Calculated properties

1. Al5Se8 (space group R-3m, #166): r2SCAN+rVV10 net moment 0.00 μB per atom